Calculated properties

crystal; symmetry; case; functional; remark; VBM depth below vacuum [eV]
ZnCN2; I-42d; (110) surface; r²SCAN+rVV10; -; 6.29
AgGa5S8(001) surface; P-42m; -; r2SCAN; -; 5.47
Sr4BiNTe; P4/nmm; (001) surface; r²SCAN+rVV10; -; 3.16
Zn2GeO4(21-31) surface; R-3; -; r2SCAN; -; 6.79
CdGa4P4S(11-20) surface; R3m; -; r²SCAN+rVV10; -; 5.66
ordered Ge0.25Si0.75O2(010) surface; Immm; -; r2SCAN; -; 8.09
Pr2CF2; P-3m1; (0001) surface; r²SCAN+rVV10; 4f levels left out; 3.98
Ca4Nb2O9(0001) surface; P-3c1; -; r2SCAN; -; 3.97
AlNb3O9(210) surface; Pmc2_1; -; r2SCAN; -; 7.22
LiVO3(0001) surface; R-3; -; r2SCAN; -; 6.57
PrZnSbO(102) surface; P4/nmm; -; r²SCAN+rVV10; 4f levels left out; 3.58
AlCl3(001) surface; C2/m; -; r²SCAN+rVV10; -; 8.14
BaHfN2(001) surface; P4/nmm; -; r²SCAN+rVV10; -; 2.16
Rb2Te3O7; P-1; (1-11) surface; r2SCAN; -; 5.12
K3SbSe4(11-20) surface; R3c; -; r²SCAN+rVV10; -; 4.20
calcite-type FeBO3(10-14) surface; R-3c; -; r²SCAN+U; -; 7.28
Bi2OTe2(001) surface; P4/nmm; -; r²SCAN+rVV10; -; 5.19
Sr3TaAs3O(001) surface; Pnma; -; r²SCAN+rVV10; -; 4.01
CaBiO3(011) surface; P2_1/c; -; r²SCAN+rVV10; -; 4.31
S2N2(011) surface; P2_1/c; -; r²SCAN+rVV10; -; 6.63
AgCdAlTe3(310) surface; C222_1; -; r2SCAN; -; 5.50
Ga2GeO5(110) surface; Pnnm; -; r²SCAN+rVV10; -; 7.91
Ge4As2Te7(0001) surface; R-3m; -; r²SCAN+D4; -; 4.43
NaSi2N3(110) surface; Cmc2_1; -; r2SCAN; -; 4.54
CsAuCl4(111) surface; C2/c; -; r²SCAN+rVV10; -; 7.44
Cs3Ta(O2)4(101) surface; I-42m; -; r2SCAN; -; 3.67
CaGa2S4(0001) surface; R-3m; -; r²SCAN+rVV10; -; 5.75
ordered Mg0.2Zn0.8Te(120) surface; I-4; -; r²SCAN+rVV10; -; 5.53
pyrite-type MgF2(111) surface; -; -; r2SCAN; -; 9.41
VSb3O7; P-1; (01-2) surface; PBEsol; -; 5.87
SrCaGe(100) surface; Pnma; -; r2SCAN; -; 2.24
X2-Y2SiO5(20-1) surface; -; -; r2SCAN; -; 6.56